Q: What does DFT (PBEsol) give for perovskite SrZrO3 with 1 Al for Zr and 1 interstitial H in 8 formula units (lowest arrangement found, stress-free, space group P1, pseudocubic axes a ≤ b ≤ c) (remark: not checked against measurements; the cell is polar, so this may be a frozen ferroelectric's response; includes local shifts around the defects)?
A: The formal-charge ionic polarization is 1.2 μC/cm2.

Q: What does DFT (PBEsol) give for a perovskite (BaZrO3)_8 cell with Y occupying 2 of the Ba positions and 1 more left vacant (lowest-total-energy arrangement found, relaxed lattice and positions, Pmm2, c ≥ b ≥ a in pseudocubic axes) (remark: not checked against measurements; the cell is polar, so this may be a frozen ferroelectric's response; includes local shifts around the defects)?
A: The formal-charge ionic polarization is 20.3 μC/cm2.

Q: What does DFT-LDA give for perovskite-structured KNbO3 (epitaxial (111) film, -2% in-plane biaxial strain, R3m symmetry, axes apc ≤ bpc ≤ cpc) (remark: not checked against measurements; the cell is polar, so this may be a frozen ferroelectric's response)?
A: The formal-charge ionic polarization is 18.2 μC/cm2.

Task: estimate the r²SCAN+rVV10 result for SrZrO3 perovskite (1 Ca_Zr + 1 O vacancy per 8 f.u.) (stress-free P1 cell, most stable ordering found, pseudocubic frame with a ≤ b ≤ c) (remark: not checked against measurements; the cell is polar, so this may be a frozen ferroelectric's response; includes local shifts around the defects).
Answer: formal-charge ionic polarization 4.9 μC/cm2

Q: What does DFT-LDA give for BaTiO3 perovskite (1 Ca_Ti + 1 O vacancy per 8 f.u.) (configuration: lowest-energy found, stress: none, space group: Pm, axes: pseudocubic (a ≤ b ≤ c)) (remark: not checked against measurements; functionals give different space groups; the cell is polar, so this may be a frozen ferroelectric's response; includes local shifts around the defects)?
A: The formal-charge ionic polarization is 18.1 μC/cm2.

Q: What does DFT (PBEsol) give for Ba/Hf co-doped SrTiO3 perovskite (6 Ba replacing Sr and 6 Hf replacing Ti per 8 f.u.) (single SQS realization, lattice and atoms fully relaxed at zero pressure, Cm, axes apc ≤ bpc ≤ cpc) (remark: not checked against measurements; the cell is polar, so this may be a frozen ferroelectric's response; omits the quantum motion that keeps real SrTiO3 non-polar; includes local shifts around the defects)?
A: The formal-charge ionic polarization is 8.0 μC/cm2.

Q: What does DFT-LDA give for Nd/Al co-doped BaTiO3 perovskite (2 Nd replacing Ba and 2 Al replacing Ti per 8 f.u.) (single SQS realization, lattice and atoms fully relaxed at zero pressure, Cm, axes apc ≤ bpc ≤ cpc) (remark: not checked against measurements; the cell is polar, so this may be a frozen ferroelectric's response; includes local shifts around the defects)?
A: The formal-charge ionic polarization is 8.8 μC/cm2.

Task: estimate the DFT (PBEsol) result for Zn/La co-doped CaTiO3 perovskite (1 Zn replacing Ti and 2 La replacing Ca per 8 f.u.) (stress-free P1 cell, most stable ordering found, pseudocubic frame with a ≤ b ≤ c) (remark: not checked against measurements; the perovskite cell's tilts and polarity may come from its cation order; the cell is polar, so this may be a frozen ferroelectric's response; includes local shifts around the defects).
Answer: formal-charge ionic polarization 9.7 μC/cm2

Task: estimate the r²SCAN+rVV10 result for perovskite BaTiO3 with 2 Nd for Ba and 1 Ba vacancy in 8 formula units (lowest arrangement found, stress-free, space group P4mm, pseudocubic axes a ≤ b ≤ c) (remark: not checked against measurements; the cell is polar, so this may be a frozen ferroelectric's response; includes local shifts around the defects).
Answer: formal-charge ionic polarization 22.6 μC/cm2

Q: What does r²SCAN+rVV10 give for (Nd, Ta) co-doped anatase TiO2 (1 Nd_Ti + 1 Ta_Ti in 16 f.u.) (lowest-energy configuration found, zero stress, space group P1, axes of the ideal anatase cell with a ≤ b) (remark: not checked against measurements; functionals disagree on whether it's polar; the cell is polar, so this may be a frozen ferroelectric's response; includes local shifts around the defects)?
A: The formal-charge ionic polarization is 5.8 μC/cm2.

Task: estimate the r²SCAN+rVV10 result for RP-phase Sr4Ti3O10 with 4 Pb_Sr per 2 f.u. (most stable ordering found, fully relaxed to zero stress, space group P1, a ≤ b in the undistorted Ruddlesden-Popper cell) (remark: not checked against measurements; the cell is polar, so this may be a frozen ferroelectric's response; its symmetry isn't settled; includes local shifts around the defects).
Answer: formal-charge ionic polarization 4.9 μC/cm2

Q: What does r²SCAN+rVV10 give for perovskite CaTiO3:Mg,Nb (1 Mg_Ti + 2 Nb_Ti per 8 f.u.) (stress-free P1 cell, most stable ordering found, pseudocubic frame with a ≤ b ≤ c) (remark: not checked against measurements; the cell is polar, so this may be a frozen ferroelectric's response; includes local shifts around the defects)?
A: The formal-charge ionic polarization is 4.8 μC/cm2.

Task: estimate the DFT-LDA result for rock-salt MgO with 4 Be for Mg in 16 formula units (one quasi-random cell, (001) film clamped to the lattice of TiN, space group P1, pseudocubic axes a ≤ b) (remark: not checked against measurements; the film keeps a shear from its dopants' order; includes local shifts around the defects).
Answer: formal-charge ionic polarization 51.0 μC/cm2